Compound & Symmetry & Case & Method & Remark & Result & experiment \\
\hline
monoclinic Zr$_{6}$NbN$_{8}$ & Cm, no. 8 & - & r²SCAN & - & magnetic moment 0.00 μB per atom & - \\
rhombohedral CoNi$_{2}$Cu & R$\bar{3}$m, no. 166 & - & r²SCAN & the magnetic order is undecided & magnetic moment 0.80 μB per atom & - \\
trigonal Li$_{2}$Ba$_{3}$Zr(PO$_{4}$)$_{4}$ & P3, no. 143 & - & r²SCAN & - & shear modulus 31 GPa; Young's modulus 78 GPa & - \\
zinc-blende GaAs & F-43m & - & QSGW with the vertex & - & band gap by QSGW with the vertex 1.72 eV; least direct gap by QSGW with the vertex 1.72 eV & band gap 1.4 eV (zincblende), band gap 1.43 eV (bulk) \\
CuRhO2 & P63/mmc & temperature: 300, grain: 1000 & Boltzmann equation in PET-MAD, on a structure that the potential relaxed and DFT didn't & - & share of the lattice thermal conductivity that is tunnelling between modes at 300 K by the Boltzmann equation in a learned potential 0.00 %; share of the heat-carrying phonons' scattering that is by four-phonon collisions at 300 K by the Boltzmann equation in a learned potential 15.0 %; free path beyond which half of the heat is carried at 300 K by the Boltzmann equation in a learned potential 128.0 nm; lattice thermal conductivity along a at 300 K by the Boltzmann equation in a learned potential 66.99 W/(m K); lattice thermal conductivity along b at 300 K by the Boltzmann equation in a learned potential 66.99 W/(m K); lattice thermal conductivity along c at 300 K by the Boltzmann equation in a learned potential 54.97 W/(m K) & - \\
orthorhombic ordered Cd$_{0.5}$Zn$_{0.5}$O & Pmc2$_{1}$, no. 26 & - & r²SCAN & - & volume 13.6 Å³ per atom & - \\
orthorhombic HfTiAl$_{5}$Si & Pmm2, no. 25 & - & r²SCAN & - & density 5.11 g/cm³; energy above competing phases 10 meV/atom; cohesive energy 4.64 eV/atom; states at Fermi level 0.22 per eV per atom & - \\
tetragonal MgBe$_{3}$Se$_{4}$ & I$\bar{4}$2m, no. 121 & - & r²SCAN+rVV10 & - & bulk modulus 72 GPa & - \\
monoclinic Hf$_{4}$Zr$_{6}$Ir$_{9}$AuGe$_{2}$Sb$_{8}$ & Cm, no. 8 & - & r²SCAN+rVV10 & - & calculated least direct gap 1.69 eV & - \\
LaIrSi3 & I4mm & - & r²SCAN & - & formation energy -0.89 eV per atom & - \\
cubic SiCF$_{8}$ & P$\bar{4}$3m, no. 215 & - & rev-vdW-DF2 & - & density 1.97 g/cm³; energy above competing phases 11 meV/atom & - \\
monoclinic Re$_{8}$RuOs & Pm, no. 6 & - & r²SCAN & - & volume 14.5 Å³ per atom & - \\
rhombohedral TlHoSe$_{2}$ & R$\bar{3}$m, no. 166 & - & a model fitted to full electron-phonon transport (PBEsol, on bands fitted to HSE06's) & - & best power factor with electrons, as a mean over directions, by a model fitted to full matrix elements 13 μW/(cm K²) & - \\
rhombohedral Sc$_{5}$S$_{4}$Cl$_{2}$ & R$\bar{3}$m, no. 166 & - & r²SCAN & - & volume 19.4 Å³ per atom & - \\
NiAs-type PtBi & P63/mmc & - & r²SCAN & - & magnetic moment 0.00 μB per atom & - \\
Hf14Zr2C9 & P3m1 & - & r²SCAN, from the Fermi surface & - & mean plasma frequency 2.63 eV & - \\